MgRhPt2 (P4/mmm) / r2SCAN / Rh 4d contribution to N(E_F) in states per eV per Rh atom 0.93 / Pt 5d contribution to N(E_F) in states per eV per Pt atom 0.55
hexagonal Fe3InSn2 (P6/mmm) / r2SCAN / mean atomic volume 18.1 Å³/atom
Y2AgAl (Pmma) / r2SCAN / C44 32.2 GPa / C55 16.0 GPa / C66 53.7 GPa
monoclinic Sr8PdZn2 (C2/m) / r2SCAN+rVV10 / average QTAIM charge of Sr 0.74 e / average QTAIM charge of Pd -2.30 e / average QTAIM charge of Zn -1.80 e
tetragonal Cs4HfTe4 (I-42m) / r2SCAN+rVV10 / d_NN(Hf–Te) 2.72 angstrom / d_NN(Cs–Te) 3.85 angstrom
monoclinic RbBiGeO4 (P21/m) / r2SCAN / rubidium 4p occupation number per atom 6.0 / normalized first moment of the occupied Rb 4p projected density of states about the VBM -9.08 eV / bismuth 6s occupation number per atom 1.7 / normalized first moment of the occupied Bi 6s projected density of states about the VBM -8.20 eV / bismuth 6p occupation number per atom 1.4 / normalized first moment of the occupied Bi 6p projected density of states about the VBM -3.30 eV
monoclinic Tl2Cu2CrSe4 (C2/m) / r2SCAN / Cr spin moment magnitude (with SOC) 2.99 μB / net spin moment with SOC 2.81 μB per formula unit
monoclinic KTl2Br4 (P2/m) / r2SCAN+rVV10 / E_f -1.05 eV/atom
MoFeRhPt (I-4m2) / r2SCAN / mean atomic volume 14.1 Å³/atom
ScHfPt4Ge2 (Amm2) / r2SCAN / mean interband ε″ (800–2500 nm) 17
TiRh6Ge (P4/mmm) / r2SCAN / C11 428 GPa / C12 115 GPa / C13 197 GPa / C33 357 GPa / C44 161 GPa / C66 47.7 GPa
tetragonal Sc5Rh4Pt (P4/mmm) / r2SCAN / bulk modulus K 151 GPa